Calculated properties

The reaction Si-N + H2 → Si-H + H-N of one molecule with one Si-N bond in a-Si4O5N2 (at one 1.8 Å bond picked for a low transition state, with the attacked Si bonded to 3 N and 1 O, and the leaving N to 3 Si at angles of 88° and 129° to the bond, in the product) was studied in r2SCAN+rVV10 (remark: a learned potential made the glass), where its Si–N distance for the scissile bond (attacked to departing atom) equals 3.00 angstrom, its distance of the molecule's attacking hydrogen atom from the attacked silicon atom equals 1.47 angstrom, its distance between the attacking H of the molecule and the transferred H equals 2.91 angstrom and its leaving N–transferred H separation equals 1.02 angstrom.
Within r2SCAN+rVV10, the reaction Si-N + H2 → Si-H + H-N of one molecule with one Si-N bond in hydrogenated amorphous SiCN with 21 atomic percent hydrogen (simulated as Si46N32C26H28) (at one 1.87 Å bond picked for a low transition state, with the attacked Si bonded to 3 N and 1 C, and the leaving N to 3 Si at angles of 108° and 133° to the bond, in the product) (remark: the glass is a bond-switching model) is found to have a Si–N distance for the scissile bond (attacked to departing atom) of 2.91 angstrom, a distance of the molecule's attacking hydrogen atom from the attacked silicon atom of 1.49 angstrom, a distance between the attacking H of the molecule and the transferred H of 1.50 angstrom and a leaving N–transferred H separation of 1.02 angstrom.